Calculated properties

crystal  space group  system  experiment  functional  result
CsTlIn$_2$I$_4$ (cesium thallium indium iodide)  P2/m, #10  uniaxially strained by -1% along [010]  -  hybrid DFT (HSE06)  calculated direct gap E$_g$,dir 2.739 eV
SrBi$_2$HfO$_6$ (strontium bismuth hafnium oxide)  R3, #146  P = 4 GPa  -  r2SCANh  calculated direct gap E$_g$,dir 4.168 eV
LiLa2NbO6  P21/c  +0.5% biaxial strain in the (001) plane  -  WC  calculated direct gap E$_g$,dir 3.500 eV
FNa$_2$NbO$_3$  I4mm, #107  -  -  hybrid DFT (HSE06)  calculated direct gap E$_g$,dir 4.117 eV
HfCl4  I-42m  on the lattice of TiCl4  -  GLLB-SC  calculated direct gap E$_g$,dir 7.820 eV
Sc$_2$AlN$_3$ (scandium aluminum nitride)  P$\bar{3}$m1, #164  biaxial ε$_∥$ = +1.6%, (0001) plane  -  DFT-PBEsol  calculated direct gap E$_g$,dir 1.762 eV
CdN$_4$Sc$_2$Si  I$\bar{4}$2m, #121  P = 10 GPa  -  DFT (r2SCAN)  calculated direct gap E$_g$,dir 3.336 eV
H$_3$KSi  P2$_1$/m, #11  -  -  SCAN0  calculated direct gap E$_g$,dir 3.875 eV
AlLiO$_8$Te$_2$  C2/m, #12  -  -  r2SCANh  calculated direct gap E$_g$,dir 2.991 eV
GeO$_4$Si  Cmmm, #65  biaxial ε$_∥$ = +1%, (001) plane  -  DFT (r2SCAN)  calculated direct gap E$_g$,dir 3.831 eV
ZnTiF$_6$ (zinc titanium fluoride)  R$\bar{3}$, #148  -  -  hybrid DFT (HSE06)  calculated direct gap E$_g$,dir 6.846 eV
monoclinic InSe  -  -  InSe (layered): smallest direct gap = 1.42 eV (optical)  rev-vdW-DF2  calculated direct gap E$_g$,dir 1.034 eV
zinc-blende CdTe  -  +3% shear deformation between [001] and [110]  unstrained CdTe (F-43m): band gap = 1.45 eV (298 K)  hybrid DFT (HSE06)  calculated direct gap E$_g$,dir 1.423 eV; strain energy E$_s$ 2.035 meV per atom; shear stress component 0.614 GPa
Ir2SbAsSe2  P21  -  -  r2SCAN0  calculated direct gap E$_g$,dir 2.969 eV
Mg$_2$GaBiO$_6$ (magnesium gallium bismuth oxide)  R3, #146  biaxial ε$_∥$ = -3%, (10$\bar{1}$0) plane  -  AM05  calculated direct gap E$_g$,dir 1.689 eV
RbAuC$_2$ (rubidium gold carbide)  P4/mmm, #123  lattice fixed to that of KAuC$_2$  -  PBEsol+D3(BJ)  calculated direct gap E$_g$,dir 1.735 eV